Computed values

LDA on r2SCAN+rVV10 geometries run on a free-standing (111) film of 2 cation layers cut from non-polar orthorhombic (Pbcn) HfO2, indexed on a 4.9 × 5.7 × 5.2 Å cell, bare (remark: not checked against measurements) finished: surface energy (mean of both faces) = 1.55 J/m^2, energy with respect to the bulk monoclinic (P21/c) phase = 1348.4 meV per cation, E_rel of the parent crystal (reference: bulk monoclinic P21/c) = 184.9 meV per cation, vacuum-level difference ΔE_vac between the two sides (absolute value) = 0.00 eV
HSE06-D3//r2SCAN+rVV10 run on MeOH adsorbed on amorphous SiO2 with 4.1 Si-CH3 per nm², not dissociated, surface concentration 0.69E14 cm-2 (remark: not checked against measurements; one small patch, and a learned potential made the glass) finished: E_ads (negative for stable adsorption) = -0.45 eV
ωB97M-V//ωB97X-D3(BJ) run on pre-reaction complex of the gas-phase oxidative addition IrCl(CO)2 + SiH2Cl2 → IrH(SiHCl2)Cl(CO)2, S = 0 (remark: not checked against measurements) finished: enthalpy at 298 K with respect to the infinitely separated reactants = -73.5 kJ/mol
ωB97M-V//ωB97X-D3(BJ) run on WO2⁻ + F dissociation channel of electron attachment to an isolated WO2F molecule (remark: not checked against measurements) finished: Eth (thermochemical, 0 K) = 4.07 eV
r2SCAN+rVV10 run on isolated slab with 8 metal-atom layers built from bulk ferroelectric Pca21 ZrO2 in the (011) orientation, [001] polar axis, chlorine replacing oxygen 2 for 1, 1 O replaced per 38 Å² on each face, face polarity from the unrelaxed cut (remark: not checked against measurements; the film left that phase as it relaxed, and what it became depends on the search) finished: cation layer 1 effective coordination number (layers numbered from the +P face) = 5.8, cation layer 2 effective coordination number (layers numbered from the +P face) = 6.8, cation layer 3 effective coordination number (layers numbered from the +P face) = 6.4, cation layer 4 effective coordination number (layers numbered from the +P face) = 6.4, cation layer 5 effective coordination number (layers numbered from the +P face) = 6.4, cation layer 6 effective coordination number (layers numbered from the +P face) = 6.4
HSE06 run on C (carbon) (space group Fd-3m), interstitial Cl atom, charge state +1 (remark: from a small supercell, whose images affect the defect strongly) finished: interatomic separation r(Cl-C) for the 2 C atoms closest to Cl = 1.49 Å, stretching force constant between chlorine and each of its 2 nearest carbon atoms = 58.9 eV/Å², chlorine–carbon separation for the 3rd to 4th closest neighbouring carbon atoms = 1.86 Å, k_stretch(Cl–C) for the 3rd–4th nearest C = 16.4 eV/Å²
ωB97M-V//r2SCAN+rVV10 run on amorphous Al2O3 with 7.2 OH per nm², reaction Ru(chd)(CO)3 → Ru(chd)(CO)2* + CO (Ru(chd)(CO)3 = tricarbonyl(1,3-cyclohexadiene)ruthenium), 1.11 nm² cell (remark: r2SCAN+rVV10 missed its lab check on barriers; one patch of a glass that a learned potential made; other bonds change too; the slab has a lower form) finished: Ea from the adsorbed state = 1.56 eV, ETS − E(separated reactants) = 0.59 eV
r2SCAN ΔSCF on r2SCAN+rVV10 geometries run on bare NiAl(110) surface, C atom (bonded to 3 H and N; C-N 1.45 Å; one of 2 alike) of intact adsorbed Ti(NMe2)4, adsorbate coverage of 1.08 per nm² (remark: not checked against measurements) finished: initial-state part of the C 1s shift (relative to C bonded to 3 H and N in gaseous Ti(NMe2)4, after adding the adsorbate-free surface's work function) = 1.83 eV
harmonic transition-state theory on RPBE//rev-vdW-DF2 run on N(CH3)2_ads + NH3_ads → HN(CH3)2_ads + NH2_ads over Mo(321) finished: log10 of the forward reaction rate per site in s⁻¹ at unit coverages and 200 °C = 2.5, log10 of the forward reaction rate per site in s⁻¹ at unit coverages and 300 °C = 4.1, log10 of the forward reaction rate per site in s⁻¹ at unit coverages and 400 °C = 5.2, base-10 logarithm of the per-site reverse rate constant in s⁻¹ at 300 °C and unit coverages = 3.6
r²SCAN run on Sn at the Rh/SiO2 coincidence phase boundary, (111) plane of Rh against the O-terminated (0001) plane of α-quartz SiO2, most compressed Rh site substituted (one solute per 0.81 nm²), 13:4 commensurate cells, misorientation 13.9°, SiO2 strains -1.5% and -1.5% (remark: not checked against measurements; an idealized interface, with no sites tried inside the SiO2) finished: segregation energy ΔE_seg from a bulk Rh substitutional site (negative if bound) = -0.83 eV
CCSD(T)//PBE0-D3(BJ) run on the gas-phase reaction Se(OiPr)2 → Se(OH)(OiPr) + propene (remark: not checked against measurements) finished: one-step enthalpic barrier at 298 K = 236.0 kJ/mol
RPBE//rev-vdW-DF2 run on the reaction PH2* → PH* + H* on Rh(111) (remark: the saddle is mainly another motion than the bond's breaking) finished: activation energy (Ea) relative to the adsorbed reactant state = 0.13 eV
LAK on r2SCAN geometries run on amorphous indium gallium zinc oxide with an atomic ratio of In:Ga:Zn = 1:1:4, Zn atom (bonded to 4 O; to 5 O without the defect; 3.81 Å from the defect) at interstitial H (charge -1; as a hydroxyl; nearest metals Zn at 2.5 Å, Zn at 2.6 Å, In at 2.7 Å, In at 2.8 Å and Zn at 2.9 Å) (remark: such values missed their lab check; a learned potential made the glass; it may ionize in a larger cell; metals trap two of the electrons, and in HSE06 such forms are almost never as stable as charge +1; the sign means little, as η is near 1) finished: ⁶⁷Zn quadrupolar coupling constant C_Q = -15.3 MHz
HSE06 run on wurtzite aluminum nitride, As substitutional on Al, ground-state structure at each charge state q (remark: not checked against measurements) finished: ΔEf (q = -2, EF = E_VBM) at a hydrostatic volume change ΔV/V0 = -1.5% = 279 meV, ΔEf (q = -2, EF = E_VBM) at a hydrostatic volume change ΔV/V0 = +1.5% = -279 meV, formation enthalpy change of the defect in charge state -2 with -2% equibiaxial strain in the (001) plane, Fermi energy at the valence-band edge = 650 meV, formation enthalpy change of the defect in charge state -2 with +2% equibiaxial strain in the (001) plane, Fermi energy at the valence-band edge = -791 meV, strain-induced shift in formation energy for the lowest-energy defect orientation, uniaxial stress along [100], -1% strain, q = -2, EF = E_VBM = 93 meV, strain-induced shift in formation energy for the lowest-energy defect orientation, uniaxial stress along [100], +1% strain, q = -2, EF = E_VBM = -160 meV
r2SCAN+rVV10 run on bare TiN(100), reaction [C4H3S]* + Ru(EtCp)2 → EtCp* + [C4H3S]Ru(EtCp)* (Ru(EtCp)2 = bis(ethylcyclopentadienyl)ruthenium) at a full inhibitor layer of thiophene (bound by thiophene → C4H3S* + ½ H2; 3.9 per nm²), less one molecule per cell,, 1.78 nm² cell (remark: not checked against measurements; from a constrained structure, not a true saddle) finished: ETS − E(separated reactants) = 2.72 eV, Ea from the adsorbed state = 3.92 eV
PBE0-D3(BJ)//ωB97X-D3(BJ) run on I⁻ production by DEA to gas-phase CFBrI2 with CFBrI as the neutral fragment (remark: not checked against measurements) finished: Eth (thermochemical, 0 K) = -1.21 eV
LAK on r2SCAN geometries run on amorphous indium gallium zinc oxide with an atomic ratio of In:Ga:Zn = 4:2:3, 24 Zn atoms, non-defective cell, melt-quench realization 3 (remark: such values missed their lab check; a learned potential made the glass) finished: mean absolute C_Q(⁶⁷Zn) (all sites) = 24.3 MHz, mean abs(C_Q) of ⁶⁷Zn (19 sites, Zn–O CN = 4) = 21.8 MHz, mean abs(C_Q) of ⁶⁷Zn (3 sites, Zn–O CN = 5) = 22.4 MHz
DD-PBE0 on HSE06 geometries run on HfSiO4 (space group I41/amd), vacancy of O next to a vacancy of Si, charge -3, spin 1/2, about Cs symmetry, nucleus: O with 1 Si at 1.60 Å and 2 Hf at 2.11 to 2.25 Å, 5.74 Å from the atom with the most spin finished: Fermi contact hyperfine coupling a_iso of ¹⁷O = -13.6 MHz, electron–nuclear dipolar coupling constant T for ¹⁷O (A∥ = A_iso + 2T) = -0.98 MHz, quadrupolar coupling constant χ of oxygen-17 = -2.78 MHz, integrated spin magnetization in the atom's Voronoi volume = 0.007 electrons
DD-PBE0 run on V_O in a-In-Zn-O (In:Zn = 2:1), EF − E_CBM = 0, Δμ = 0 with respect to ½O2 (remark: a learned potential made the glass; not checked against measurements; some of its traps are shallow in r2SCAN, and may ionise in a larger cell) finished: site-to-site variation (standard deviation) of ΔHf for the defect with charge 0 = 0.42 eV
r²SCAN run on Al atom inserted into amorphous Na2Si2O5, charge +3 e, most stable site in each amorphous cell, cell-averaged (remark: this method missed its lab check; a learned potential made the glass) finished: nearest-neighbour distance from Al = 1.73 Å
one-shot HSE06 on r2SCAN+rVV10 orbitals and geometries run on t-Hf0.5Zr0.5O2 (112) slab in vacuum (P42/nmc, 8 cation layers), indices in the a, b, c = 3.6, 3.6, 5.2 Å setting, Hf/Zr alternating plane by plane, after adsorption of 2 H2O per side per 37 Å² cell (remark: the same calculation in r2SCAN+rVV10 missed its lab check; it may have no barrier to the lower form; only metastable) finished: surface energy (mean of both faces, relative to the crystal and free H2O at 0 K) = 0.19 J/m^2
B2GP-PLYP-D3(BJ)//ωB97X-D3(BJ) run on gas-phase reaction e + TeHCl → TeH + Cl⁺ + 2e (remark: not checked against measurements) finished: Eth (thermochemical, 0 K) = 15.29 eV
ωB97X-D3(BJ) run on gaseous WEtF5⁺, doublet, cation of: ethylpentafluorotungsten finished: W–C distance (center to ligand) = 2.544 Å, shortest center-to-ligand W-F distance = 1.793 Å, maximum centre-to-ligand W–F distance = 1.811 Å, smallest C–W–F bond angle = 79 °, largest C–W–F bond angle = 177 °, min ∠F-W-F = 88 °
RPBE//rev-vdW-DF2 run on surface reaction SiHCl2(ads) → SiCl2(ads) + H(ads) on C49-TiSi2(021) with Si termination (lattice parameters a < c < b) finished: activation energy (Ea) relative to the adsorbed reactant state = 0.52 eV